orthorhombic FeV2Se5 [No. 63]; rev-vdW-DF2; formation enthalpy: -0.61 eV per atom
monoclinic CuC6O4N6H4 [No. 12], (001) facet; r²SCAN+rVV10; surface formation energy: 0.25 J m⁻²
tetragonal CrCo [No. 123]; r2SCAN meta-GGA (remark: the magnetic order is undecided); max. atomic moment: 2.40 μ_B; magnetisation μ0M: 0.00 T; magnitude of the spin polarization at the Fermi level: 0.00 %
monoclinic Ca3PbTi4O12 [No. 6]; r2SCAN meta-GGA; volume per atom: 11.5 A^3/atom
double perovskite Ba2MnMoO6, (210) facet; r2SCAN meta-GGA; surface formation energy: 0.98 J m⁻²
triclinic LuSc15In16S48 [No. 1]; HSE06+D3; formation enthalpy: -1.42 eV per atom
tetragonal CrTiNbO6 [No. 102]; r²SCAN+U; magnetization M: 0.00 μB/atom
tetragonal CaNdBi [No. 139]; r²SCAN+rVV10; volumetric mass density: 6.76 g/cm^3; energy above the lowest-energy combination of other phases: 31 meV per atom; total density of states (TDOS) at EF: 0.64 per eV per atom
rhombohedral Zr2CoAl3 [No. 166], (11-23) facet; r2SCAN meta-GGA; work function: 4.02 eV
orthorhombic NiVTe2 [No. 53]; r2SCAN meta-GGA; incompressibility: 26 GPa
orthorhombic NbWB [No. 63], (131) facet; r2SCAN meta-GGA; surface formation energy: 3.52 J m⁻²
rhombohedral Lu6WO12 [No. 148]; HSE06 hybrid DFT; theoretical Eg^dir: 4.59 eV; volumetric mass density: 9.68 g/cm^3; energy above the lowest-energy combination of other phases: -8 meV per atom
monoclinic Ag16Sn7WTe16Se8 [No. 6]; r²SCAN+rVV10; formation enthalpy: -0.12 eV per atom
tetragonal ZrMoN [No. 129]; r²SCAN+rVV10; magnetization M: 0.00 μB/atom
orthorhombic SrNiIn4 [No. 63]; r²SCAN+rVV10; theoretical Eg: 0.00 eV
layered perovskite Sr2MoO4; r²SCAN+rVV10; G: 77 GPa; Young modulus: 198 GPa